Computed values

When the Ir interstitial (Ir_i) in diamond cubic silicon (charge 0, spin 1/2, about Cs symmetry, nucleus: Si with 4 Si at 2.35 to 2.37 Å, 3.8 Å from the atom with the most spin, mean of 2 alike) is calculated with DD-PBE0 on HSE06 geometries (remark: the isotropic part lacks core polarization), the ²⁹Si a_iso is -15.0 MHz and the b(²⁹Si) (A∥ = a + 2b) is -2.00 MHz.

When GaMe3 adsorbed on bare amorphous InGaZnO4 (coverage 0.86 per nm², intact) is calculated with ωB97M-V//r2SCAN+rVV10 (remark: not checked against measurements; one small patch, and a learned potential made the glass; at best metastable, as a reacted form is lower in r2SCAN+rVV10), the electronic adsorption energy ΔE_ads, exothermic negative is -1.64 eV.

When a freestanding nanosheet of polar Pmn2_1-phase HfO2 with (011) faces and 4 cation layers (indices referred to a 3.4 × 5.1 × 3.8 Å cell, clean surfaces, faces labeled by the as-cut polarization) is calculated with HSE06 on r2SCAN+rVV10 geometries (remark: not checked against measurements; the film left that phase as it relaxed, and what it became depends on the search), the slab energy in excess of the bulk crystal divided by the total area of both surfaces is 0.813 J/m^2, the energy with respect to the bulk monoclinic (P21/c) phase is 411.2 meV per cation and the electron potential energy in vacuum outside the positive polar surface minus that outside the negative one is 0.00 eV.

When gaseous GeH3(vinyl)⁺ (doublet, cation of: vinylgermane) is calculated with ωB97X-D3(BJ), the zero point energy (ZPE) is 1.720 eV.

When a-InGaZnO (In:Ga:Zn = 2:1:1) with one O atom replaced by Cl (site: O, original bond lengths: O–Zn 1.99 and 2.02 Å, O–In 2.15 and 2.17 Å) is calculated with HISS (remark: a learned potential made the glass; not checked against measurements; one site in one model; includes a lasting rearrangement of the glass), the charge-state transition level (1+/1-) under the CBM is -0.10 eV.

We ran LAK ΔSCF on r2SCAN geometries on a Pt atom (bonded to 1 O at 2.12 Å and 9 Pt at 2.74 to 2.86 Å; in the electrode's outer plane) in a stack of monoclinic HfO2(010) between Pt(111) electrodes (remark: atoms' shifts narrowly missed their lab check; one small model of the interface) and found that its E_B(Pt 4f) − mean E_B(Pt 4f, electrode interior) is 0.42 eV.

When the elementary step PH* → H* + P* on the Ru/Si-terminated (110) surface of RuSi in the CsCl structure is calculated with r2SCAN+rVV10//rev-vdW-DF2 (remark: the same calculation in rev-vdW-DF2 missed its lab check), the E_a from the adsorbed reactant is 0.03 eV.

When a free-standing 1.15 nm thick (111) film of aluminum [Fm-3m] (slab of 5 atomic layers, ordered H adlayer (7.3 atoms/nm²) on the top surface) is calculated with r2SCAN meta-GGA (remark: the adsorbed layer is unstable against desorbing as molecules), the relaxed interlayer distance between layers 1 and 2 from the top is 2.288 angstrom, the relaxed interlayer distance between layers 2 and 3 from the top is 2.334 angstrom and the relaxed interlayer distance between layers 3 and 4 from the top is 2.315 angstrom.

We ran r2SCAN meta-GGA on Ru migration by the interstitial mechanism in wurtzite GaN [P63mc] (path: the lowest for long-range travel within one plane, charge +2) (remark: a change of spin could lower the barrier; not checked against measurements) and found that its minimum eigenvalue of ΔP_ij = P_ij(saddle) − ⟨P_ij(ground state)⟩, averaged over orientations, P being the elastic dipole tensor (positive for expansion) is 2.5 eV, its second-largest eigenvalue of the migration dipole tensor P_sad − ⟨P_gs⟩, ground state averaged over its orientations, positive sign for dilation is 9.3 eV and its maximum eigenvalue of the elastic dipole difference P_saddle − ⟨P_gs⟩, with ⟨ ⟩ the average over orientations (positive = expansive) is 18.0 eV.

We ran HSE06 on r2SCAN geometries on an O atom (bonded to 3 In and 1 Zn; 3.05 Å from the defect) at an O vacancy holding two H (charge 0; as two H on metals; the missing O was bonded to 1 In, 1 Ga and 2 Zn; nearest metals Zn at 1.9 Å, Ga at 1.9 Å, Zn at 2.2 Å, In at 2.8 Å and Ga at 3.4 Å) in amorphous In-Ga-Zn-O (In:Ga:Zn = 3:1:2) (remark: such values missed their lab check; a learned potential made the glass) and found that its nuclear quadrupole coupling constant C_Q of ¹⁷O is 4.29 MHz.

When the decomposition of adsorbed Ru(CH3NC(CH3)NCH2) to an adsorbed Ru atom and adsorbed CH3NC(CH3)NCH2 on the Al-terminated (100) surface of RuAl is calculated with optB88-vdW//rev-vdW-DF2 (remark: this method puts whole depositions too far uphill), the reaction energy with each species adsorbed separately is 0.00 eV.

When C substituting for O (C_O) in β-gallia (at the O site with 3 Ga neighbors (average distance 1.87 Å), spin moment 1 μB in the +5 charge state and 0 μB in the +4 charge state) is calculated with r2SCAN meta-GGA (remark: it has rearranged away from the named sites; the same atoms are lower as another defect; an unsure charge correction; one vibration describes it poorly; one charge would lose its carrier to a band; from an extrapolated curve; such values missed their lab check), the HR factor, q = +5, starting at the q = +4 geometry is 45.

When the reaction O-H* + Mo(MeCp)(CO)2(NO) → O-Mo(CO)2(NO)* + MeCpH (Mo(MeCp)(CO)2(NO) = dicarbonyl(methylcyclopentadienyl)(nitrosyl)molybdenum) at a full inhibitor layer of acetylacetone (enol) (bound by Hacac + OH* → C5H7O2* + H2O; 3.6 per nm²) on a-Al2O3 with an OH site density of 7.2 sites/nm² (1.11 nm² surface unit cell) is calculated with optB88-vdW//r2SCAN+rVV10 (remark: not checked against measurements; a surface atom is drawn up, over an unknown barrier; one patch of a glass that a learned potential made; the slab has a lower form), the adsorbed-product state energy with respect to the isolated reactants is 1.52 eV and the reaction energy from the separated reactants to the separated products is 1.32 eV.

We ran RPBE//rev-vdW-DF2 on the reaction Ni(PF3)4(g) + Al(CH3)3(g) + 3/2 H2(g) → NiAl(s) + 4 PF3(g) + 3 CH4(g) (remark: this method missed its lab check, putting depositions too far uphill) and found that its electronic contribution to the reaction energy is -1.92 eV, its reaction Gibbs energy at 200 °C with all gaseous species at partial pressures of 1 bar is -4.18 eV, its reaction Gibbs energy at 300 °C with all gaseous species at partial pressures of 1 bar is -4.64 eV and its reaction Gibbs energy at 400 °C with all gaseous species at partial pressures of 1 bar is -5.09 eV.

We ran r2SCAN-D4//ωB97X-D3(BJ) on the gas-phase dissociative ionization e⁻ + ZrCl(OMe) → Zr(OMe)⁺ + Cl + 2 e⁻ (remark: not checked against measurements; a ground state's spin is unsure) and found that its thermodynamic threshold energy at 0 K is 11.14 eV.

When the reaction B2* → 2 B* on Al/Co-terminated CoAl(110) is calculated with rev-vdW-DF2 (remark: this method missed its lab check; the surface itself rearranges; the saddle has no imaginary mode on a rigid slab), the E_a from the adsorbed reactant is 0.19 eV.

When gaseous Mo(CH2CHCH2)4 (10 Pa in 100 Pa of N2) is calculated with unimolecular rate theory on PBE0-D3(BJ) (remark: the same calculation in ωB97M-V missed its lab check on main-group rates), the log k upper limit (base 10, k in s⁻¹) for total one-step unimolecular decomposition at 100 °C is -3.6, the log k upper limit (base 10, k in s⁻¹) for total one-step unimolecular decomposition at 200 °C is 1.8, the log k upper limit (base 10, k in s⁻¹) for total one-step unimolecular decomposition at 300 °C is 5.1, the log k upper limit (base 10, k in s⁻¹) for total one-step unimolecular decomposition at 400 °C is 6.3 and the temperature at which the maximum estimate of the total one-step unimolecular dissociation rate reaches 0.01 s⁻¹ is 125 °C.

When the reaction O-H* + MoO2Br2 → O-MoO2Br* + HBr at a full inhibitor layer of (dimethylamino)trimethylsilane (bound by SiMe3(NMe2) + H* → SiC3H9* + C2H7N; 2.8 per nm²) on amorphous SiO2 with 4.1 OH per nm² (1.45 nm² cell, gas at 10 Pa) is calculated with transition-state theory on HSE06-D3(BJ)//r2SCAN+rVV10 (remark: not checked against measurements; one patch of a glass that a learned potential made; the slab has a lower form; with estimated vibrations), the log10 of the net rate per site in s⁻¹ at 250 °C, ignoring competing reactions is -8.3, the log10 of the net rate per site in s⁻¹ at 400 °C, ignoring competing reactions is -6.8 and the log10 of the net rate per site in s⁻¹ at 550 °C, ignoring competing reactions is -5.7.

When the aqueous-phase reaction of HF plus H3O⁺ with the yttrium silicate model cluster Y(OH)2(H2O)–OSi(OH)3 that breaks the Y–O bond (via initial addition of the incoming ligand to the metal, 1 M etchant as a preformed complex, 3 added explicit waters) is calculated with ωB97M-V/SMD//B3LYP-D4 (remark: this method missed its lab check; includes the metal's uptake of water; the metal may hold too few waters; forms with a further bridge, which can be much lower, were left out), the Gibbs free energy of the reactant complex relative to the separated reactants at 25 °C is -144.8 kJ/mol, the activation free energy from the separated reactants to the first transition state (Y–F bond formation) at 25 °C is -132.7 kJ/mol, the ΔG for forming the first intermediate, with the bond unbroken and a new non-water ligand on the metal, from the separate reactants at 25 °C is -184.6 kJ/mol, the Gibbs energy of the 2nd intermediate with respect to the infinitely separated reactants at 25 °C (bond retained, new group other than water coordinated to the metal) is -133.0 kJ/mol and the free energy of the product complex with respect to the isolated reactants at 25 °C is -135.7 kJ/mol.

When the band of the scissor of NH2 bonded to Si (mixed with the antisymmetric deformation of CH3 bonded to N; one mode per cell) at the reacting site after the step N-H* + SiMe2(NMe2)2 → N-SiMe2(NMe2)* + HNMe2 on β-Si3N4(0001) with 6.0 NH2 and 6.0 NH per nm² (1.5 nm² cell) is calculated with rev-vdW-DF2 (remark: not checked against measurements; the product may have lower forms), the infrared intensity per cell for polarization perpendicular to the surface is 5.2 km/mol.

We ran PBEsol on r2SCAN+rVV10 geometries on a free-standing (011) slab of antipolar orthorhombic (Pbca) Hf0.5Zr0.5O2 with 5 cation layers (clean slab, Hf and Zr on alternating planes, indexed to a 10.0 × 5.2 × 5.1 Å bulk cell) (remark: not checked against measurements) and found that its parent bulk phase energy with the monoclinic (P21/c) bulk set to zero is 40.9 meV per cation.

We ran optB88-vdW//rev-vdW-DF2 on the surface reaction Ir(CH2CHCH2)3(ads) + H(ads) → Ir(CH2CHCH2)2(ads) + CH3CHCH2(ads) on Ir(111) (remark: the same calculation in rev-vdW-DF2 missed its lab check; only an estimate, as no saddle converged) and found that its E_act vs. separately adsorbed reactants is 0.88 eV.

When a single Cu adatom on diamond(111), with one H on each top C atom is calculated with transition-state theory on rev-vdW-DF2 with r2SCAN+rVV10's prefactor (remark: the same calculation in r2SCAN+rVV10 missed its lab check on barriers; a lower site between the capping atoms may have been missed; only a scale, as the barrier is under 3 kT), the hop frequency per pathway in the easiest direction at 25 °C is 7.3e+11 s⁻¹, the hop frequency per pathway in the easiest direction at 100 °C is 7.6e+11 s⁻¹, the hop frequency per pathway in the easiest direction at 250 °C is 8e+11 s⁻¹ and the hop frequency per pathway in the easiest direction at 400 °C is 8.3e+11 s⁻¹.

We ran r2SCAN meta-GGA on an O atom (bonded to 3 In; 3.00 Å from the defect) at an O vacancy holding one H (charge -1; as H on metal; the missing O was bonded to 2 In and 1 Ga; nearest metals In at 2.0 Å, In at 2.0 Å, In at 3.4 Å, In at 3.4 Å and In at 3.5 Å) in amorphous In-Ga-O with In:Ga = 3:1 (remark: such values missed their lab check; a learned potential made the glass; metals trap two of the electrons, and in HSE06 such forms are almost never as stable as charge +1) and found that its nuclear quadrupole coupling constant C_Q of ¹⁷O is 4.01 MHz and its asymmetry η_Q of the quadrupole coupling tensor is 0.33.